{"compound": "Mg2Cd3STe4", "space_group": "Cm", "system": "Al substituting for Cd (site 1 of 3), 1 in 9", "method": "vdW-DF3-opt2", "computed widest gap in the density of states around E_F [eV]": 1.070, "computed highest occupied to lowest unoccupied eigenvalue gap [eV]": 0.000}